Within r2SCAN meta-GGA, V5B2As (I4/mcm, No. 140) is found to have a plasma frequency of 2.72 eV, a rms Fermi velocity of 3.08 ×10⁵ m/s, a resistivity times mean free path of 22.2 ×10⁻¹⁶ Ω m², a lowest plasma frequency of 2.64 eV, a highest plasma frequency of 2.87 eV and a resistivity times mean free path along best axis of 20.1 ×10⁻¹⁶ Ω m².
Within r2SCAN meta-GGA, Ir2NiFe (I-4m2, No. 119) is found to have a plasma frequency of 3.97 eV, a rms Fermi velocity of 3.27 ×10⁵ m/s, a resistivity times mean free path of 11.8 ×10⁻¹⁶ Ω m², a lowest plasma frequency of 3.73 eV, a highest plasma frequency of 4.09 eV and a resistivity times mean free path along best axis of 11.7 ×10⁻¹⁶ Ω m².
Zn12Tm (I4/mmm, No. 139) was studied in r2SCAN meta-GGA, where its plasma frequency equals 5.95 eV, its rms Fermi velocity equals 10.8 ×10⁵ m/s, its resistivity times mean free path equals 15.7 ×10⁻¹⁶ Ω m², its lowest plasma frequency equals 5.22 eV, its highest plasma frequency equals 7.19 eV and its resistivity times mean free path along best axis equals 11.1 ×10⁻¹⁶ Ω m².
EuMn4Al8 (I4/mmm) was studied in r2SCAN meta-GGA, where its plasma frequency equals 3.65 eV, its rms Fermi velocity equals 4.03 ×10⁵ m/s, its resistivity times mean free path equals 17.6 ×10⁻¹⁶ Ω m², its lowest plasma frequency equals 3.64 eV, its highest plasma frequency equals 3.65 eV and its resistivity times mean free path along best axis equals 14.7 ×10⁻¹⁶ Ω m².